DFT results

magnesium gallium oxide (MgGa2O2) (space group C2/m) by DFT (r2SCAN) => net magnetic moment μ 0.00 Bohr magnetons per atom